Calculated properties

According to DD-PBE0 + transition-state theory with r²SCAN prefactors, low-density amorphous InGaZnO4 (5.24 g/cm³) with an O vacancy (mean over sites) (remark: a learned potential made the glass; not checked against measurements) has an order of magnitude (log10) of the per-second rate of the vacancy's lowest-barrier move at 100 °C, charge state +2 of 2.6 and an order of magnitude (log10) of the per-second rate of the vacancy's lowest-barrier move at 250 °C, charge state +2 of 5.6.